Simulation summary

Measurements on Mo0.5W0.5S2 (alloy, P63/mmc) find a smallest direct gap of 1.86 eV (300 K, A exciton transition energy, exciton binding not added). At the r²SCAN+rVV10 level, WMoS4 in P-6m2 shows a theoretical smallest direct gap of 1.666 eV.

According to HSE06@PBE, Ge2N4Si in Cc has a theoretical smallest direct gap of 3.925 eV.

At the HSE06@PBE level, an atomically thin sheet of MoSSe (uniaxial strain εyy = -0.75%, y in-plane and ⊥ shortest lattice vector) shows a theoretical smallest direct gap of 2.381 eV.

When unstrained CdTe (zincblende, F-43m) is measured, the band gap is 1.43 eV (298 K). At the B3LYP level, cinnabar-phase cadmium telluride (biaxially strained by +3% in the (10-10) plane) (remark: doubtful: the step to a band edge, which was taken from another method's bands, may not hold here) shows a theoretical smallest direct gap of 1.059 eV.

According to HSE, O6Sn2TiZr in Pmm2 has a theoretical smallest direct gap of 2.668 eV.

At the LDA level, half-Heusler NiSbSc shows a theoretical smallest direct gap of 1.233 eV.

At the GGA-PBEsol level, pyrargyrite (silver thioantimonite) (biaxially strained by +2.4% in the (0001) plane) shows a theoretical smallest direct gap of 0.876 eV.

According to WC, RbNaH2 in P4/mmm has a theoretical smallest direct gap of 1.974 eV.